DFT results

We ran HSE06 at r2SCAN's lattice on a H–Ti defect pair (H_i–Ti_Si) in β-Si3N4 (charge state -2, Cs symmetry) and found that its mean distance from H to 2 Si neighbours (for the defect's H, 84-site cell, one k-point) is 1.749 Å.
When a vacancy of C next to interstitial H in 4H-SiC (P63mc) (4H polytype, charge -1, C1 symmetry) is calculated with HSE06 at r2SCAN's lattice, the mean distance from H to 2 Si neighbours (for the defect's H, 96-site cell) is 1.631 Å.